[PBEsol] rhombohedral Cd2O6SnTi [R3]: hole effective mass (harmonic mean over directions) = 1.245 m₀
[LDA] alpha-silicon nitride, +2.4% uniaxial strain along [0001]: hole effective mass (harmonic mean over directions) = 1.512 m₀